First-principles data

## a free-standing (112) film of 8 cation layers cut from tetragonal (P42/nmc) Hf0.5Zr0.5O2, indexed on a 3.6 × 3.6 × 5.2 Å cell, Hf and Zr in alternate planes, with 1 × (O replaced by 2 F) on each face per 37 Å² cell
r2SCAN+rVV10 results
remark: not checked against measurements; it may have no barrier to the lower form; only metastable
vertical distance from cation layer 1 to cation layer 2, counted from the face where the vacuum level is higher: 1.631 Å
vertical distance from cation layer 2 to cation layer 3, counted from the face where the vacuum level is higher: 1.935 Å
vertical distance from cation layer 3 to cation layer 4, counted from the face where the vacuum level is higher: 1.786 Å
vertical distance from cation layer 4 to cation layer 5, counted from the face where the vacuum level is higher: 1.849 Å
vertical distance from cation layer 5 to cation layer 6, counted from the face where the vacuum level is higher: 1.778 Å
vertical distance from cation layer 6 to cation layer 7, counted from the face where the vacuum level is higher: 1.911 Å

## substrate-free HfO2 film 8 cation layers thick, cut parallel to the (112) plane of the tetragonal P42/nmc crystal, indexed on a 3.6 × 3.6 × 5.2 Å cell, with 1 H2O taken up on each face per 36 Å² cell
r2SCAN+rVV10 results
remark: not checked against measurements; it may have no barrier to the lower form; only metastable
distance between cation planes 1 and 2, counting inward from the surface (average of top and bottom faces): 1.660 Å
distance between cation planes 2 and 3, counting inward from the surface (average of top and bottom faces): 1.892 Å
distance between cation planes 3 and 4, counting inward from the surface (average of top and bottom faces): 1.801 Å
distance between cation planes 4 and 5, counting inward from the surface (average of top and bottom faces): 1.800 Å

## (0001)-cut slab of B4 (wurtzite, P63mc) GaN with 10 cationic layers and vacuum on both sides, 2×2 cell, with 1 × (N³⁻ added on the positive face and N³⁻ taken off on the negative face) per 35 Å² cell
r2SCAN+rVV10 results
remark: not checked against measurements
cation-plane spacing d(1–2), numbered inwards from the face at the positive end of the polarisation: 2.608 Å
cation-plane spacing d(2–3), numbered inwards from the face at the positive end of the polarisation: 2.595 Å
cation-plane spacing d(3–4), numbered inwards from the face at the positive end of the polarisation: 2.590 Å
cation-plane spacing d(4–5), numbered inwards from the face at the positive end of the polarisation: 2.589 Å
cation-plane spacing d(5–6), numbered inwards from the face at the positive end of the polarisation: 2.588 Å
cation-plane spacing d(6–7), numbered inwards from the face at the positive end of the polarisation: 2.588 Å

## unsupported (110) slab of rutile SnO2 (space group P42/mnm) containing 4 cation layers, 2×1 cell, with 1 × (O replaced by 2 F) on each face per 43 Å² cell
r2SCAN+rVV10 results
remark: not checked against measurements
distance between cation planes 1 and 2, counting inward from the surface (average of top and bottom faces): 3.375 Å
distance between cation planes 2 and 3, counting inward from the surface (average of top and bottom faces): 3.359 Å